DFT results

HSE06@PBE run on SnSiGe2 (I-42d, No. 122) finished: calculated min. direct gap = 0.683 eV